DFT results

1. Sc3RhC4 (Immm, no. 71), (112) face: DFT-r2SCAN γ_surf 1.54 J/m^2